Formula & Symmetry & System & Method & Remark & Distance between Al and its nearest neighbor O in the +2 charge state [Å] & Aluminum displacement from the lattice site in the +2 charge state [Å] \\
\hline
IGZO (ZnInGaO$_{4}$) & R3m, #160 & Al$_{\mathrm{Ga}}$ defect & HSE06 & this charge state isn't settled & 1.75 & 0.31 \\